Simulation summary

transition-state theory on optB88-vdW//r2SCAN+rVV10 (no better than guessing on published processes) predicts that the initial uptake of tricarbonyl(trimethylenemethane)ruthenium after the inhibitor butanal (100 Pa; a layer with a one-molecule gap in each cell wherever it stays) on clean Ru(0001) compared with amorphous SiO2 with an OH density of 4.1 nm⁻² (precursor at 10 Pa) (remark: r2SCAN+rVV10 missed its lab check on sticking probabilities; first steps on ideal surfaces, not a film's selectivity; one patch of a glass that a learned potential made; the reference surface relaxed to a lower form; the slab has a lower form; this approach missed its lab check on selectivity; uptake on Ru(0001) is rough) has a log10 of the uptake rate on Ru(0001) over that on SiO2 (150 °C) of 0.6.